Calculated properties

Formula, Symmetry, Case, Theory, Remark, E_f [eV]
Ir-Zn-In compound IrZnIn2, P6_3/mmc, "neutral Ir antisite on the In site (Ir_{In}), 32-atom cell, from the pure elements", AM05, doubtful: it includes the strain energy of another functional's geometry, 0.55
ZrSHCl, R3m, "neutral Cl self-interstitial (Cl_{i}), 28-atom cell, from the pure elements", PET-OMat-S+D3(BJ) (machine-learned potential), -, 2.02